{"formula": "In-Ga-Zn oxide (amorphous, 2:1:1 metal atomic ratio)", "case": "H atom (of a hydroxyl; nearest O at 0.973 and 1.95 Å; its O has Zn at 2.02 Å (which has 4 O), In at 2.11 Å (6 O)) at interstitial H (charge -1; as a hydroxyl; nearest metals Zn at 2.6 Å, Ga at 2.7 Å, In at 2.7 Å, In at 2.7 Å and Zn at 3.1 Å)", "xc": "LAK on r2SCAN geometries", "remark": "such values missed their lab check, which had only other elements; a learned potential made the glass; it may ionize in a larger cell; metals trap two of the electrons, and in HSE06 such forms are almost never as stable as charge +1", "quadrupole coupling C_Q of ²H [MHz]": 0.264, "field-gradient asymmetry η": 0.05}